- 4H-SiC (P63mc), Mg on Si's site, 4H polytype, charge -1, spin 1/2, on the quasi-cubic site of Si, about Cs symmetry, nucleus: C with 3 Si at 1.85 to 1.86 Å and 1 Mg at 2.18 Å, with the most spin: HSE smallest-magnitude principal component of the carbon-13 HFC tensor -2.37 MHz, intermediate-magnitude principal value of the ¹³C hyperfine tensor -2.92 MHz, ¹³C hyperfine tensor eigenvalue with the largest absolute value 144 MHz, core contribution to A_iso(¹³C) -56.7 MHz
- carbon (C) (#227), monovacancy, charge +1, spin 1/2, about C2v symmetry, nucleus: C with 4 C at 1.54 to 1.56 Å, 2.42 Å from the atom with the most spin, mean of 4 alike: HSE smallest-magnitude principal component of the carbon-13 HFC tensor 20.7 MHz, intermediate-magnitude principal value of the ¹³C hyperfine tensor 21.1 MHz, ¹³C hyperfine tensor eigenvalue with the largest absolute value 32.2 MHz, core contribution to A_iso(¹³C) -3.58 MHz